Calculated properties

1. amorphous SiO2 with 4.1 Si-CH3 per nm², C atom (in a molecule with no bond to the surface; bonded to 2 H, C and Si) of intact adsorbed (3-aminopropyl)triethoxysilane, coverage 0.69 per nm²: r²SCAN ΔSCF on r²SCAN+rVV10 geometries (remark: its lab check passed, but had no case like this; one small patch, and a learned potential made the glass) C 1s XPS peak position on a binding-energy scale zeroed at the adsorbate-free surface's vacuum level and calibrated with one measured line 288.81 eV
2. hydroxylated monoclinic HfO2(-111), with 2.3 terminal OH and 2.3 bridging OH per nm², C atom (bonded to 2 H, N and C) of intact adsorbed (3-aminopropyl)triethoxysilane, coverage 0.76 per nm²: PBEsol ΔSCF on r²SCAN+rVV10 geometries (remark: its lab check passed, but had no case like this; partly dissociated, with a bond stretched by over 18%; a bond of the surface opens) C 1s XPS peak position on a binding-energy scale zeroed at the adsorbate-free surface's vacuum level and calibrated with one measured line 291.01 eV